Calculated properties

hcp-Ru(112̄0) slab with one Si atom adsorbed per supercell, slab cell with in-plane area A = 80 Å^2 by LAK + Boltzmann transport (remark: the same calculation in r2SCAN missed its lab check) → diffuse scattering fraction 1 - p (0 for specular scattering) 0.753, surface-scattering contribution to the resistivity–thickness product per surface, thick-film limit, averaged over current directions 5.78 μΩ cm nm, surface-scattering contribution to the resistivity–thickness product per surface, thick-film limit, current along [0001] 2.90 μΩ cm nm, surface-scattering contribution to the resistivity–thickness product per surface, thick-film limit, current along [11̄00] 8.65 μΩ cm nm, diffuse electron scattering cross section per defect 8.5 Å², increase in ρt over the clean surface, normalized to 1 defect per nm² 0.65 μΩ cm nm
bcc-Mo(100) + 1 N adatom/cell, slab cell with in-plane area A = 159 Å^2 by LAK + Boltzmann transport (remark: the same calculation in r2SCAN missed its lab check; the bare face reconstructs in this cell) → diffuse scattering fraction 1 - p (0 for specular scattering) 0.737, (ρ − ρ_bulk)·d per surface of a thick film 9.90 μΩ cm nm, diffuse electron scattering cross section per defect 16.4 Å², increase in ρt over the clean surface, normalized to 1 defect per nm² 2.21 μΩ cm nm
CsCl-type IrAl(110) with one adsorbed Ta atom per cell, 101 Å² surface cell by PBEsol + Boltzmann transport (remark: the same calculation in r2SCAN missed its lab check on pure metals; a wider cell would probably scatter more) → diffuse scattering fraction 1 - p (0 for specular scattering) 0.416, surface-scattering contribution to the resistivity–thickness product per surface, thick-film limit, averaged over current directions 16.97 μΩ cm nm, surface-scattering contribution to the resistivity–thickness product per surface, thick-film limit, current along [001] 13.34 μΩ cm nm, surface-scattering contribution to the resistivity–thickness product per surface, thick-film limit, current along [11̄0] 20.46 μΩ cm nm, diffuse electron scattering cross section per defect 18.6 Å², increase in ρt over the clean surface, normalized to 1 defect per nm² 7.58 μΩ cm nm
single S atom adsorbed on the fcc Cu(110) surface in each periodic cell, slab cell with in-plane area A = 108 Å^2 by PBEsol + Boltzmann transport (remark: the same calculation in r2SCAN missed its lab check) → diffuse scattering fraction 1 - p (0 for specular scattering) 0.426, surface-scattering contribution to the resistivity–thickness product per surface, thick-film limit, averaged over current directions 5.58 μΩ cm nm, surface-scattering contribution to the resistivity–thickness product per surface, thick-film limit, current along [11̄0] 4.78 μΩ cm nm, surface-scattering contribution to the resistivity–thickness product per surface, thick-film limit, current along [001] 6.37 μΩ cm nm, diffuse electron scattering cross section per defect 34.0 Å², increase in ρt over the clean surface, normalized to 1 defect per nm² 4.46 μΩ cm nm
Al-terminated CsCl-type NiAl(100) with 3.8 Cl atoms per nm², deposited at random and annealed, mean of 2 samples, 131 Å² surface cell by LAK + Boltzmann transport (remark: the same calculation in r2SCAN missed its lab check on pure metals) → diffuse scattering fraction 1 - p (0 for specular scattering) 0.302, (ρ − ρ_bulk)·d per surface of a thick film 3.40 μΩ cm nm
single Cl adsorbate per surface cell on the (110) surface of CsCl-type RuAl, slab cell with in-plane area A = 101 Å^2 by r2SCAN + Boltzmann transport (remark: this method missed its lab check on pure metals) → diffuse scattering fraction 1 - p (0 for specular scattering) 0.520, surface-scattering contribution to the resistivity–thickness product per surface, thick-film limit, averaged over current directions 5.67 μΩ cm nm, surface-scattering contribution to the resistivity–thickness product per surface, thick-film limit, current along [001] 1.70 μΩ cm nm, surface-scattering contribution to the resistivity–thickness product per surface, thick-film limit, current along [11̄0] 9.64 μΩ cm nm, diffuse electron scattering cross section per defect 11.0 Å², increase in ρt over the clean surface, normalized to 1 defect per nm² 1.20 μΩ cm nm
clean, flat bcc W(110) surface, primitive 2D unit cell of the surface by LAK + Boltzmann transport (remark: the same calculation in r2SCAN missed its lab check) → diffuse scattering fraction 1 - p (0 for specular scattering) 0.027, surface-scattering contribution to the resistivity–thickness product per surface, thick-film limit, averaged over current directions 0.44 μΩ cm nm, surface-scattering contribution to the resistivity–thickness product per surface, thick-film limit, current along [001] 0.37 μΩ cm nm, surface-scattering contribution to the resistivity–thickness product per surface, thick-film limit, current along [11̄0] 0.51 μΩ cm nm, surface diffuseness 1 − p of the unrelaxed structure (0 = fully specular) 0.028, fully diffuse value of one surface's contribution to (ρ − ρ_0)d in a thick film 16.32 μΩ cm nm
Al-terminated θ-CuAl2(110) with 4.3 Cl atoms per nm², deposited at random and annealed, mean of 2 samples, cut with its top layer 1.35 Å above the next (Al) layer, termination variant 1, 163 Å² surface cell by r2SCAN + Boltzmann transport (remark: this method missed its lab check on pure metals) → diffuse scattering fraction 1 - p (0 for specular scattering) 0.702, surface-scattering contribution to the resistivity–thickness product per surface, thick-film limit, averaged over current directions 9.19 μΩ cm nm, surface-scattering contribution to the resistivity–thickness product per surface, thick-film limit, current along [001] 8.77 μΩ cm nm, surface-scattering contribution to the resistivity–thickness product per surface, thick-film limit, current along [11̄0] 9.59 μΩ cm nm